DFT results

r²SCAN+rVV10 on rescaled r²SCAN geometries predicts that the bound Ar–vacancy pair, with the vacancy on the Pt site, in Al2 Pt1 in Fm-3m, No. 225 (remark: not checked against measurements; the lowest interstitial has a host atom off its site, which may take a high barrier to reach; in the undisturbed crystal it would dissolve less, bind to vacancies much more strongly and perhaps move faster) has a log10 of the vacancy-to-host-atom ratio at which half of the argon is trapped at 100 °C of -27.6, a log10 of the vacancy-to-host-atom ratio at which half of the argon is trapped at 400 °C of -15.2 and a log10 of the vacancy-to-host-atom ratio at which half of the argon is trapped at 800 °C of -9.5.
PBEsol on rescaled r²SCAN geometries gives the bound Ar–vacancy pair, with the vacancy on the Al site, in Al3 Ti1 in I4/mmm, No. 139 (the lowest of the inequivalent Al sites) (remark: not checked against measurements; the lowest interstitial has a host atom off its site, which may take a high barrier to reach; in the undisturbed crystal it would dissolve less, bind to vacancies much more strongly and perhaps move faster) a log10 of the vacancy-to-host-atom ratio at which half of the argon is trapped at 100 °C of -64.8, a log10 of the vacancy-to-host-atom ratio at which half of the argon is trapped at 400 °C of -35.9 and a log10 of the vacancy-to-host-atom ratio at which half of the argon is trapped at 800 °C of -22.4.
PBEsol on rescaled r²SCAN geometries predicts that the bound Ar–vacancy pair, with the vacancy on the Si site, in Si2 Ti1 in Fddd, No. 70 (remark: not checked against measurements; the small cell strains the interstitial, raising its energy) has a log10 of the vacancy-to-host-atom ratio at which half of the argon is trapped at 100 °C of -69.7, a log10 of the vacancy-to-host-atom ratio at which half of the argon is trapped at 400 °C of -38.7 and a log10 of the vacancy-to-host-atom ratio at which half of the argon is trapped at 800 °C of -24.3.
r2SCAN gives Ar trapped at a vacancy of Si in ZrSi2 in Cmcm (the lowest of the inequivalent Si sites) (remark: not checked against measurements; includes the vacancy's move to another kind of site) a log10 of the vacancy-to-host-atom ratio at which half of the argon is trapped at 100 °C of -49.6, a log10 of the vacancy-to-host-atom ratio at which half of the argon is trapped at 400 °C of -27.7 and a log10 of the vacancy-to-host-atom ratio at which half of the argon is trapped at 800 °C of -17.5.